Calculated properties

Within r2SCAN+U, tetragonal Mo1 O4 Ta1 (No. 109) is found to have a rms displacement along one axis at 0 K (Ta) of 0.028 Å, a rms displacement along one axis at 0 K (Mo) of 0.031 Å and a rms displacement along one axis at 0 K (O) of 0.056 Å.
orthorhombic MgSiN2 (Pna21) was studied in DFT (r2SCAN), where its rms displacement along one axis at 0 K (Mg) equals 0.049 Å, its rms displacement along one axis at 0 K (Si) equals 0.038 Å and its rms displacement along one axis at 0 K (N) equals 0.049 Å.
La2GaSbO7 (Imma) was studied in DFT (r2SCAN), where its rms displacement along one axis at 0 K (La) equals 0.034 Å, its rms displacement along one axis at 0 K (Ga) equals 0.038 Å, its rms displacement along one axis at 0 K (Sb) equals 0.028 Å and its rms displacement along one axis at 0 K (O) equals 0.055 Å.
monoclinic Ag1 Fe1 O8 Se2 (No. 12) was studied in r2SCAN+U, where its rms displacement along one axis at 0 K (Ag) equals 0.053 Å, its rms displacement along one axis at 0 K (Fe) equals 0.043 Å, its rms displacement along one axis at 0 K (Se) equals 0.038 Å and its rms displacement along one axis at 0 K (O) equals 0.066 Å.